According to r²SCAN+rVV10, tetragonal Ba4HfTi3O12 (112) (#107) has a surface energy per unit area of 1.4 J m⁻².
According to r²SCAN+rVV10, monoclinic Rb3GdBr6 (001) (#5) (remark: may be polar) has a surface energy per unit area of 0.3 J m⁻².
At the r2SCAN level, the (001) surface of Cu2GeTeS2 (Cmc21) (remark: may be polar) shows a surface energy per unit area of 0.4 J m⁻².
At the r²SCAN+rVV10 level, the (100) surface of K2SiAs2 (Ibam) shows a surface energy per unit area of 0.4 J m⁻².
At the r2SCAN level, rhombohedral LiMgF3 (10-17) (#161) shows a surface energy per unit area of 0.9 J m⁻².
At the r²SCAN+rVV10 level, cubic Ti3Zn2N (221) (#213) shows a surface energy per unit area of 2.3 J m⁻².
At the r²SCAN+rVV10 level, cubic ScIr3B (111) (#221) shows a surface energy per unit area of 2.5 J m⁻².
At the PBEsol level, monoclinic BiScO4 (100) (#13) shows a surface energy per unit area of 1.0 J m⁻².